DFT results

## 4H-SiC (P63mc), Li on Si's site, 4H polytype, quasi-cubic (k) Si site, neutral, 3 unpaired electrons, 1e20 defects/cm³, averaged over directions
r2SCAN + T-matrix and Boltzmann transport results
remark: this method missed its lab check; leaves out scattering by the defect's spin or reorientation; the change in the bonds probably reaches beyond the atoms calculated
κ_ph at T = 200 K: 314 W m⁻¹ K⁻¹
κ_ph at T = 400 K: 140 W m⁻¹ K⁻¹
κ_ph at T = 600 K: 96.1 W m⁻¹ K⁻¹